Calculated properties

| Compound | Symmetry | System | Functional | Remark | Result |
|---|---|---|---|---|---|
| Al₉Cu₂ | P2₁/c, #14 | - | MN12-SX | - | electronic density of states near the Fermi level (within about 0.4 eV) 0.289 states/eV per atom |
| B2 PdAl | Pm-3m | -0.8% biaxial strain in the (001) plane | LAK | - | electronic density of states near the Fermi level (within about 0.2 eV) 0.309 states/eV per atom; mean Fermi speed 10.81 10⁵ m/s |
| C₄H₁₀N₂S₄ | P2₁/c, #14 | - | vdW-DF3-opt2 | without LO-TO splitting | ω_max(Γ) 3300 cm⁻¹ |
| Ga₂Tl₂S₃Te | Pm, #6 | - | PET-OMat-S (machine-learned potential) | doubtful: it relaxed to a cell whose proportions differ from the given one's by over 8% | atomic volume 27.8 Å^3/atom |
| Sc₃AsSeS | Imm2, #44 | (001) plane strained biaxially by -1% | MS-B86bl | - | theoretical E_gap 0.00 eV |
| CdMn3Se2Te2 | R3m | - | HISS | not the ground state | largest on-site spin moment 4.657 μB |
| CdPdCs₂Br₆ | I4/mmm, #139 | - | r2SCAN | - | optical transition energy (median) 3.663 eV |
| IrRh6In | P4/mmm | +3% uniaxial strain along [001], other dimensions held | PET-OMAD-S (machine-learned potential) | - | strain energy E_s 13.40 meV atom⁻¹; uniaxial stress σ (positive in tension) 9.851 GPa |